| compound | system | functional | remark | ν̃_harm of the band's lowest-wavenumber component [cm-1] | position of the band's highest-lying mode in the harmonic approximation [cm-1] |
|---|---|---|---|---|---|
| α-cristobalite SiO₂(101) slab bearing 4.9 single silanols (≡Si-OH) per square nanometer of surface | band of the bend of CH bonded to two C and Hf (mixed with the Si-O stretch of OH bonded to Si; the 4th highest in wavenumber of 5 such; 5 modes per cell) at the reacting site after the step O-Hf(C5H5)2Cl* + H2O → O-Hf(C5H5)2(OH)* + HCl (earlier: HfCp2Cl2 binds at O-H and loses Cl as HCl), simulation cell of 1.6 nm² | r2SCAN+rVV10 | such values missed their lab check in r2SCAN+rVV10; the product may have lower forms | 917 | 946 |